amorphous Si3N4 surface with 4.3 NH2 nm⁻² and 4.3 NH nm⁻², reaction [C2H3O2]* + Mo(NtBu)2(NMe2)2 → NMe2* + [C2H3O2]Mo(NtBu)2(NMe2) (Mo(NtBu)2(NMe2)2 = bis(tert-butylimido)bis(dimethylamido)molybdenum) at a full inhibitor layer of acetic acid (bound by AcOH + NH2* → C2H3O2* + NH3; 4.3 per nm²), less one molecule per cell,, 1.16 nm² cell, gas at 10 Pa | transition-state theory on rev-vdW-DF2//r²SCAN+rVV10 (remark: not checked against measurements; an unconfirmed saddle; its edge-sharing tetrahedra may be unusually reactive; one patch of a glass that a learned potential made; the slab has a lower form; with estimated vibrations) | common logarithm of the net per-site reaction rate in s⁻¹ at 150 °C, competition from other reactions ignored -27.0 | common logarithm of the net per-site reaction rate in s⁻¹ at 250 °C, competition from other reactions ignored -23.1 | common logarithm of the net per-site reaction rate in s⁻¹ at 350 °C, competition from other reactions ignored -20.5